B19 MoPt; r2SCAN; atomic volume: 15.2 Å³ per atom